Relaxed structures from a DFT study of SiHCl3 adsorbed on Ru/Si-terminated CsCl-type RuSi(110) precovered with 12.3 O per nm²

They can include metastable forms and reference structures, such as a clean host or a free molecule. Learned potentials proposed many of the starting structures, and made any amorphous part.

A slab (Cl3HO12Ru32Si33), relaxed in rev-vdW-DF2 with the first 32 atoms held:
81
Lattice="10.1525 0 0 -3.3842 9.5719 0 0 0 25" pbc="T T F"
Ru 0.846 1.196 6
Si 3.384 1.196 6
Ru 5.922 1.196 6
Si 8.46 1.196 6
Si 0 3.59 6
Ru 2.538 3.59 6
Si 5.076 3.59 6
Ru 7.614 3.59 6
Ru -0.846 5.982 6
Si 1.692 5.982 6
Ru 4.23 5.982 6
Si 6.768 5.982 6
Si -1.692 8.375 6
Ru 0.846 8.375 6
Si 3.384 8.375 6
Ru 5.922 8.375 6
Si 0 0 8.072
Ru 2.538 0 8.072
Si 5.076 0 8.072
Ru 7.614 0 8.072
Ru -0.846 2.393 8.072
Si 1.692 2.393 8.072
Ru 4.23 2.393 8.072
Si 6.768 2.393 8.072
Si -1.692 4.786 8.072
Ru 0.846 4.786 8.072
Si 3.384 4.786 8.072
Ru 5.922 4.786 8.072
Ru -2.538 7.179 8.072
Si 0 7.179 8.072
Ru 2.538 7.179 8.072
Si 5.076 7.179 8.072
Ru 0.85 1.219 10.016
Ru 2.542 3.617 10.009
Ru 4.234 6.005 10.014
Ru 5.926 8.403 10.01
Si 8.467 1.146 10.109
Ru 5.969 1.233 10.093
Si 0.013 3.544 10.105
Si 5.01 3.523 10.139
Ru 7.68 3.617 10.082
Si 1.699 5.933 10.107
Si 6.711 5.912 10.149
Ru -0.799 6.019 10.093
Si -1.758 8.313 10.14
Si 3.398 8.331 10.104
Ru 0.912 8.403 10.082
Si 3.326 1.125 10.152
Ru 4.045 2.274 12.048
Ru 7.428 7.058 12.044
Ru 9.26 2.256 12.104
Ru 0.808 4.633 12.106
Ru 5.704 4.661 12.072
Ru 2.493 7.039 12.103
Ru -1.058 9.445 12.078
Ru 4.188 9.422 12.104
Si 6.236 1.768 12.624
Si 7.922 4.166 12.62
Si -0.534 6.542 12.61
Si 1.166 8.958 12.617
O 0.743 2.909 13.146
O 4.123 7.699 13.145
O 9.171 0.533 13.167
O 2.41 5.315 13.158
O 0.245 7.756 13.541
O 5.403 0.533 13.562
Si 1.962 1.808 13.566
O 7.036 2.96 13.56
Si 3.805 4.46 13.57
O -1.395 5.331 13.557
Si 5.342 6.598 13.559
Si -2.967 9.249 13.566
O 3.132 2.972 14.141
O 6.515 7.759 14.136
O 1.155 0.777 14.662
O 4.545 5.565 14.658
H -1.365 7.393 15.902
Cl 0.899 5.606 16.219
Cl 0.998 8.927 16.613
Si -0.179 7.262 16.77
Cl -0.788 7.044 18.707

A slab (Cl3HO12Ru32Si33), relaxed in rev-vdW-DF2 with the first 32 atoms held:
81
Lattice="10.1525 0 0 -3.3842 9.5719 0 0 0 25" pbc="T T F"
Ru 0.846 1.196 6
Si 3.384 1.196 6
Ru 5.922 1.196 6
Si 8.46 1.196 6
Si 0 3.59 6
Ru 2.538 3.59 6
Si 5.076 3.59 6
Ru 7.614 3.59 6
Ru -0.846 5.982 6
Si 1.692 5.982 6
Ru 4.23 5.982 6
Si 6.768 5.982 6
Si -1.692 8.375 6
Ru 0.846 8.375 6
Si 3.384 8.375 6
Ru 5.922 8.375 6
Si 0 0 8.072
Ru 2.538 0 8.072
Si 5.076 0 8.072
Ru 7.614 0 8.072
Ru -0.846 2.393 8.072
Si 1.692 2.393 8.072
Ru 4.23 2.393 8.072
Si 6.768 2.393 8.072
Si -1.692 4.786 8.072
Ru 0.846 4.786 8.072
Si 3.384 4.786 8.072
Ru 5.922 4.786 8.072
Ru -2.538 7.179 8.072
Si 0 7.179 8.072
Ru 2.538 7.179 8.072
Si 5.076 7.179 8.072
Ru 0.838 1.204 10.024
Ru 5.916 1.164 10.04
Ru 2.527 3.594 10.017
Ru -0.836 5.986 10.038
Ru 4.213 5.997 10.021
Ru 5.914 8.383 10.047
Si 8.49 1.193 10.104
Si 0.047 3.589 10.121
Si 5.082 3.599 10.067
Ru 7.655 3.612 10.081
Ru 0.811 8.345 10.054
Si 3.403 8.35 10.104
Si 3.369 1.219 10.16
Si 1.708 5.946 10.185
Si 6.757 6.045 10.201
Si -1.749 8.389 10.196
Ru 7.591 0.034 12.08
Ru 2.548 0.06 12.074
Ru -0.847 2.405 12.08
Ru 4.249 2.377 12.114
Ru 5.903 4.818 12.081
Ru 2.46 7.271 12.092
Ru 0.577 4.941 12.226
Ru -2.335 7.056 12.187
Si 0.049 7.483 12.321
Si 8.27 4.629 12.514
O 4.02 4.325 12.68
Si 5.158 0.316 12.848
Si 6.704 2.408 12.902
O 9.288 0.608 13.071
O 0.822 3.062 13.06
O 4.189 7.819 13.06
Si -2.908 9.22 13.291
O 2.02 5.751 13.542
Si 5.39 6.751 13.542
Si 2.22 2.284 13.585
O 1.012 8.549 13.552
O 7.801 3.417 13.743
O 6.349 1.026 13.889
O 1.534 0.783 14.1
Si 3.307 4.854 14.066
O 6.576 7.864 14.137
O 2.74 3.445 14.735
O 4.462 5.864 14.699
Cl -0.632 6.982 15.935
H 2.206 7.655 15.861
Cl 4.034 0.436 16.597
Si 1.009 7.992 16.652
Cl 1.307 7.427 18.593

A slab (Cl3HO12Ru32Si33), relaxed in rev-vdW-DF2 with the first 32 atoms held:
81
Lattice="10.1525 0 0 -3.3842 9.5719 0 0 0 25" pbc="T T F"
Ru 0.846 1.196 6
Si 3.384 1.196 6
Ru 5.922 1.196 6
Si 8.46 1.196 6
Si 0 3.59 6
Ru 2.538 3.59 6
Si 5.076 3.59 6
Ru 7.614 3.59 6
Ru -0.846 5.982 6
Si 1.692 5.982 6
Ru 4.23 5.982 6
Si 6.768 5.982 6
Si -1.692 8.375 6
Ru 0.846 8.375 6
Si 3.384 8.375 6
Ru 5.922 8.375 6
Si 0 0 8.072
Ru 2.538 0 8.072
Si 5.076 0 8.072
Ru 7.614 0 8.072
Ru -0.846 2.393 8.072
Si 1.692 2.393 8.072
Ru 4.23 2.393 8.072
Si 6.768 2.393 8.072
Si -1.692 4.786 8.072
Ru 0.846 4.786 8.072
Si 3.384 4.786 8.072
Ru 5.922 4.786 8.072
Ru -2.538 7.179 8.072
Si 0 7.179 8.072
Ru 2.538 7.179 8.072
Si 5.076 7.179 8.072
Ru 0.821 1.184 10.009
Ru 2.518 3.579 10.014
Ru 4.205 5.969 10.008
Ru 5.904 8.364 10.015
Ru 5.919 1.127 10.081
Si 8.511 1.21 10.108
Ru 7.596 3.536 10.094
Si 0.047 3.593 10.105
Si 5.118 3.673 10.14
Ru -0.85 5.914 10.082
Si 1.742 5.994 10.108
Ru 0.828 8.322 10.094
Si 3.432 8.377 10.103
Si -1.652 8.459 10.141
Si 3.433 1.274 10.152
Si 6.82 6.062 10.153
Ru 2.588 0.217 12.048
Ru 5.969 5.005 12.046
Ru 7.736 0.093 12.1
Ru -0.716 2.482 12.106
Ru 4.273 2.643 12.075
Ru 0.963 4.876 12.102
Ru 2.668 7.266 12.103
Ru -2.49 7.427 12.081
Si 5.487 0.72 12.605
Si 7.191 3.121 12.627
Si -1.281 5.501 12.629
Si 0.421 7.898 12.628
O 0.888 3.118 13.145
O 4.275 7.901 13.136
O 9.323 0.751 13.175
O 2.557 5.532 13.161
O 6.322 1.966 13.547
Si 2.332 2.336 13.567
O 8.079 4.31 13.571
Si 3.826 4.499 13.573
O -0.445 6.749 13.56
Si 5.719 7.123 13.561
O 1.312 9.104 13.553
Si -2.942 9.286 13.577
O 1.626 0.843 14.139
O 5.015 5.627 14.128
O 3.029 3.441 14.665
O 6.405 8.227 14.668
H 3.687 9.558 15.408
Cl 2.252 7.163 16.193
Si 2.853 9.095 16.533
Cl 4.601 0.736 16.727
Cl 3.953 9.155 18.252

A slab (Cl3HO12Ru32Si33), relaxed in rev-vdW-DF2 with the first 32 atoms held:
81
Lattice="10.1525 0 0 -3.3842 9.5719 0 0 0 25" pbc="T T F"
Ru 0.846 1.196 6
Si 3.384 1.196 6
Ru 5.922 1.196 6
Si 8.46 1.196 6
Si 0 3.59 6
Ru 2.538 3.59 6
Si 5.076 3.59 6
Ru 7.614 3.59 6
Ru -0.846 5.982 6
Si 1.692 5.982 6
Ru 4.23 5.982 6
Si 6.768 5.982 6
Si -1.692 8.375 6
Ru 0.846 8.375 6
Si 3.384 8.375 6
Ru 5.922 8.375 6
Si 0 0 8.072
Ru 2.538 0 8.072
Si 5.076 0 8.072
Ru 7.614 0 8.072
Ru -0.846 2.393 8.072
Si 1.692 2.393 8.072
Ru 4.23 2.393 8.072
Si 6.768 2.393 8.072
Si -1.692 4.786 8.072
Ru 0.846 4.786 8.072
Si 3.384 4.786 8.072
Ru 5.922 4.786 8.072
Ru -2.538 7.179 8.072
Si 0 7.179 8.072
Ru 2.538 7.179 8.072
Si 5.076 7.179 8.072
Ru 0.85 1.219 10.016
Ru 2.542 3.617 10.008
Ru 4.233 6.005 10.014
Ru 5.926 8.403 10.009
Si 8.466 1.146 10.109
Ru 5.968 1.233 10.093
Si 0.013 3.544 10.105
Si 5.011 3.523 10.139
Ru 7.68 3.616 10.082
Si 1.698 5.933 10.107
Ru -0.8 6.019 10.093
Si -1.758 8.311 10.14
Si 3.398 8.331 10.104
Ru 0.911 8.403 10.082
Si 3.326 1.124 10.152
Si 6.711 5.911 10.15
Ru 4.045 2.274 12.048
Ru 7.427 7.059 12.046
Ru 9.259 2.253 12.103
Ru 0.807 4.634 12.104
Ru 5.703 4.661 12.072
Ru 2.493 7.04 12.101
Ru -1.061 9.445 12.078
Ru 4.19 9.421 12.105
Si 6.234 1.761 12.628
Si 7.92 4.162 12.622
Si -0.537 6.541 12.619
Si 1.161 8.954 12.62
O 0.742 2.91 13.143
O 4.125 7.697 13.144
O 9.171 0.531 13.169
O 2.409 5.317 13.158
O 0.259 7.743 13.544
O 5.393 0.533 13.566
Si 1.959 1.807 13.56
O 7.036 2.955 13.562
Si 3.804 4.461 13.568
O -1.393 5.323 13.559
Si 5.345 6.597 13.56
Si -2.966 9.249 13.572
O 3.133 2.969 14.134
O 6.513 7.759 14.141
O 1.15 0.785 14.663
O 4.547 5.562 14.658
Cl 0.849 4.895 16.155
Cl 2.27 7.925 16.254
Cl -1.035 7.597 16.697
Si 0.792 6.745 17.032
H 1.003 6.596 18.484

A slab (Cl3HO12Ru32Si33), relaxed in rev-vdW-DF2 with the first 32 atoms held:
81
Lattice="10.1525 0 0 -3.3842 9.5719 0 0 0 25" pbc="T T F"
Ru 0.846 1.196 6
Si 3.384 1.196 6
Ru 5.922 1.196 6
Si 8.46 1.196 6
Si 0 3.59 6
Ru 2.538 3.59 6
Si 5.076 3.59 6
Ru 7.614 3.59 6
Ru -0.846 5.982 6
Si 1.692 5.982 6
Ru 4.23 5.982 6
Si 6.768 5.982 6
Si -1.692 8.375 6
Ru 0.846 8.375 6
Si 3.384 8.375 6
Ru 5.922 8.375 6
Si 0 0 8.072
Ru 2.538 0 8.072
Si 5.076 0 8.072
Ru 7.614 0 8.072
Ru -0.846 2.393 8.072
Si 1.692 2.393 8.072
Ru 4.23 2.393 8.072
Si 6.768 2.393 8.072
Si -1.692 4.786 8.072
Ru 0.846 4.786 8.072
Si 3.384 4.786 8.072
Ru 5.922 4.786 8.072
Ru -2.538 7.179 8.072
Si 0 7.179 8.072
Ru 2.538 7.179 8.072
Si 5.076 7.179 8.072
Ru 0.828 1.186 10.016
Ru 2.513 3.577 10.008
Ru 4.211 5.972 10.015
Ru 5.897 8.363 10.009
Ru 5.902 1.142 10.093
Si 8.508 1.199 10.105
Si 3.422 1.28 10.141
Ru 7.611 3.519 10.082
Si 0.05 3.601 10.108
Si 5.126 3.668 10.15
Ru -0.864 5.927 10.093
Si 1.74 5.984 10.103
Si 6.81 6.066 10.139
Ru 0.841 8.303 10.081
Si 3.434 8.387 10.109
Si -1.646 8.456 10.151
Ru 4.278 2.613 12.044
Ru -2.486 7.392 12.047
Ru 7.74 0.089 12.106
Ru 2.587 0.241 12.078
Ru -0.729 2.486 12.102
Ru 0.976 4.875 12.105
Ru 5.969 5.033 12.075
Ru 2.657 7.27 12.104
Si 5.492 0.724 12.622
Si 7.175 3.105 12.624
Si -1.276 5.496 12.627
Si 0.403 7.874 12.601
O 9.347 0.724 13.139
O 2.582 5.511 13.14
O 0.865 3.141 13.167
O 4.248 7.928 13.171
O 1.209 9.15 13.532
O 6.38 1.915 13.565
Si 2.137 2.105 13.571
O 8.019 4.343 13.562
Si 4.025 4.73 13.558
O -0.393 6.699 13.564
Si 5.523 6.894 13.569
Si -2.746 9.516 13.558
O 3.32 3.238 14.128
O 6.705 8.024 14.137
O 1.336 1.044 14.661
O 4.732 5.826 14.658
H -0.445 8.418 15.879
Cl 2.271 7.475 16.251
Cl 4.657 1.082 16.568
Si 0.705 8.696 16.758
Cl 0.174 8.336 18.697

A slab (O12Ru32Si32), relaxed in rev-vdW-DF2 with the first 32 atoms held:
76
Lattice="10.1525 0 0 -3.3842 9.5719 0 0 0 25" pbc="T T F"
Ru 0.846 1.196 6
Si 3.384 1.196 6
Ru 5.922 1.196 6
Si 8.46 1.196 6
Si 0 3.59 6
Ru 2.538 3.59 6
Si 5.076 3.59 6
Ru 7.614 3.59 6
Ru -0.846 5.982 6
Si 1.692 5.982 6
Ru 4.23 5.982 6
Si 6.768 5.982 6
Si -1.692 8.375 6
Ru 0.846 8.375 6
Si 3.384 8.375 6
Ru 5.922 8.375 6
Si 0 0 8.072
Ru 2.538 0 8.072
Si 5.076 0 8.072
Ru 7.614 0 8.072
Ru -0.846 2.393 8.072
Si 1.692 2.393 8.072
Ru 4.23 2.393 8.072
Si 6.768 2.393 8.072
Si -1.692 4.786 8.072
Ru 0.846 4.786 8.072
Si 3.384 4.786 8.072
Ru 5.922 4.786 8.072
Ru -2.538 7.179 8.072
Si 0 7.179 8.072
Ru 2.538 7.179 8.072
Si 5.076 7.179 8.072
Ru 0.841 1.206 10.021
Ru 5.922 1.17 10.035
Ru 2.53 3.596 10.018
Ru -0.836 5.985 10.037
Ru 4.214 6 10.024
Ru 5.916 8.386 10.047
Si 8.489 1.194 10.104
Si 0.05 3.588 10.121
Si 5.08 3.597 10.068
Ru 7.658 3.615 10.08
Ru 0.812 8.346 10.056
Si 3.4 8.353 10.105
Si 3.372 1.217 10.157
Si 1.705 5.948 10.186
Si 6.757 6.048 10.2
Si -1.747 8.382 10.196
Ru 7.587 0.032 12.083
Ru 2.543 0.058 12.069
Ru -0.847 2.401 12.076
Ru 4.251 2.356 12.119
Ru 5.899 4.819 12.074
Ru 2.456 7.273 12.101
Ru 0.577 4.939 12.223
Ru -2.33 7.049 12.189
Si 0.047 7.486 12.361
Si 8.256 4.606 12.495
O 4.032 4.306 12.69
Si 5.12 0.272 12.89
Si 6.669 2.346 12.895
O 9.289 0.607 13.07
O 0.818 3.061 13.06
O 4.193 7.816 13.056
Si -2.908 9.219 13.292
O 2.03 5.742 13.528
Si 5.392 6.748 13.54
Si 2.216 2.28 13.585
O 0.972 8.509 13.604
O 7.745 3.392 13.714
O 6.325 0.977 13.91
O 1.531 0.783 14.111
Si 3.313 4.848 14.067
O 6.577 7.862 14.138
O 2.735 3.442 14.735
O 4.467 5.86 14.696
